Computed values

When a parallel-oriented BN bilayer during a lateral shift of its top layer from Ab Bc to Ab Ca stacking (under a vertical pressure of 1 GPa, sites lettered from the bottom, anions in capitals) is calculated with rev-vdW-DF2 (remark: not checked against measurements), the a (fixed at the monolayer value) is 2.509 Å, the shift in the vacuum electrostatic potential step, Δ(V_above − V_below) is -329.8 mV, the switchable 2D polarization (half the absolute change in out-of-plane dipole moment per unit area) is 1.460 pC/m, the C11 component of the monolayer's 2D stiffness tensor is 290.0 N/m and the C12 component of the monolayer's 2D stiffness tensor is 63.8 N/m.

When an O atom (neighbours Ga at 1.84 Å (which has 4 O), Ga at 1.87 Å (4 O), Ga at 2.04 Å (5 O); H at 2.11 Å; 2.11 Å from the defect) at interstitial H (charge -1; as H on metal; nearest metals In at 1.7 Å, Ga at 1.9 Å, Zn at 2.9 Å, Ga at 3.0 Å and Ga at 3.2 Å) in amorphous In-Ga-Zn oxide (In:Ga:Zn = 3:1:2) is calculated with r²SCAN (remark: not checked against measurements; a learned potential made the glass; usually not the lowest form at this charge; without the cell's charged background, about 0.2 eV higher per unit of positive charge; with the core hole its sign may differ), the initial-state chemical shift of the O 1s binding energy from its mean in the defect-free film is -0.30 eV and the initial-state O 1s core-level binding energy shift relative to the same atom in the defect-free structure is -0.77 eV.

We ran r²SCAN on a He interstitial defect in elemental rhodium [Fm3̄m, #225] (another low site, He next to 4 Rh, 1.65 Å from the nearest ideal Rh site) (remark: rough, from a coarse k-mesh) and found that its relaxation volume is 8.5 Å³.

We ran a collision-limit estimate on ωB97M-V//PBE0-D3(BJ) on the gas-phase reaction Mg(OEt)2 → Mg(OEt) + OEt (remark: not checked against measurements) and found that its log10(k∞,max/s⁻¹) at 200 °C is -24.3, its log10(k∞,max/s⁻¹) at 300 °C is -16.7 and its log10(k∞,max/s⁻¹) at 400 °C is -11.4.

We ran PBEsol ΔSCF on HSE06 geometries on a Ga atom (bonded to 1 O at 1.84 Å and 3 N at 1.93 to 1.95 Å; 1.1 Å into the Al0.25Ga0.75N from the interface at the Ga face (0001) of Al0.25Ga0.75N) in a stack of Al₀.₂₅Ga₀.₇₅N(0001)–Al₂O₃ interface structure (remark: atoms' shifts narrowly missed their lab check; one small model of the interface; the glass has partly ordered) and found that its Ga 2p XPS peak shift toward higher binding energy from the average position inside the Al₀.₂₅Ga₀.₇₅N is 0.19 eV, its ΔEB(Ga 2p, initial state) relative to the Al₀.₂₅Ga₀.₇₅N interior mean is -0.03 eV and its total minus initial-state Ga 2p core-level shift (both relative to the mean line inside the Al₀.₂₅Ga₀.₇₅N) is 0.22 eV.

When the reaction [C4H9O3P]H* + Ru(EtCp)2 → [C4H9O3P]Ru(EtCp)* + EtCpH (Ru(EtCp)2 = bis(ethylcyclopentadienyl)ruthenium) at a full inhibitor layer of butylphosphonic acid (bound by BuPO3H2 + OH* → PC4H10O3* + H2O; 1.4 per nm²) on a-WO₃ with 4.1 OH/nm² (W native oxide model) (1.46 nm² cell, gas at 10 Pa) is calculated with transition-state theory on optB88-vdW//r2SCAN+rVV10 (remark: not checked against measurements; its electronic state is in doubt; may be too low, as electrons probably enter the slab's coarsely sampled conduction band; one patch of a glass that a learned potential made; with estimated vibrations), the log10(r_net / s⁻¹) per site at 150 °C, competing reactions neglected is -15.7, the log10(r_net / s⁻¹) per site at 250 °C, competing reactions neglected is -12.1 and the log10(r_net / s⁻¹) per site at 350 °C, competing reactions neglected is -10.2.

When an O atom (bonded to 1 In and 2 Ga at 1.87 to 2.13 Å) in InGaZnO₄ (amorphous, quench rate = 270 K/ps) (defect-free, quenched sample 1) is calculated with r²SCAN (remark: such values missed their lab check; a learned potential made the glass), the ¹⁷O C_Q is 6.02 MHz and the η (EFG) is 0.25.

We ran HSE06 ΔSCF on r2SCAN+rVV10 geometries on an O atom (bonded to H and C; donating an H bond to F) of intact adsorbed acetylacetone (enol) on amorphous Al₂O₃ bearing 7.2 fluorine atoms per square nanometer (coverage 0.90 per nm²) (remark: not checked against measurements; one small patch, and a learned potential made the glass; the surface is metastable, as it has a lower form) and found that its core-level O 1s binding-energy shift (relative to O bonded to H and C in gaseous Hacac) is 1.16 eV.